{"formula": "GaPOS3", "sg": "P1, #1", "case": "-2.4% [001] uniaxial strain", "xc": "r²SCAN+rVV10", "total energy per atom referenced to zero strain [meV per atom]": 1.116, "uniaxial stress (tension positive) [GPa]": -0.719}
{"formula": "Ti3Co2Ir3", "sg": "P-62m, #189", "case": "-2.4% [0001] uniaxial strain", "xc": "CHGNet 0.3.0 (machine-learned potential)", "total energy per atom referenced to zero strain [meV per atom]": 2.130, "uniaxial stress (tension positive) [GPa]": -2.411}